Calculated properties

* 4H-silicon carbide, complex of a vanadium substitutional on silicon and a magnesium substitutional on silicon, 4H polytype, charge +1, spin 1, on the hexagonal site of Si and the quasi-cubic site of Si, about Cs symmetry, nucleus: Si with 4 C at 1.86 to 1.89 Å, 1.86 Å from the atom with the most spin, mean of 2 alike: DD-PBE0 on HSE06 geometries (remark: the isotropic part lacks core polarization) isotropic hyperfine constant a(²⁹Si) 10.1 MHz, axial spin-dipolar term b of the ²⁹Si A-tensor (A∥ = a_iso + 2b) -0.67 MHz
* diamond cubic silicon, complex of sulfur at a substitutional site and sulfur at a substitutional site, charge +1, spin 1/2, about D3d symmetry, nucleus: Si with 4 Si at 2.35 to 2.36 Å, 4.47 Å from the atom with the most spin, mean of 6 alike: r2SCAN on HSE06 geometries (remark: probably depends on the cell's size; sensitive to the k-mesh; rough, as it's sensitive to the k-mesh; the isotropic part lacks core polarization) isotropic hyperfine constant a(²⁹Si) -8.88 MHz, axial spin-dipolar term b of the ²⁹Si A-tensor (A∥ = a_iso + 2b) 0.06 MHz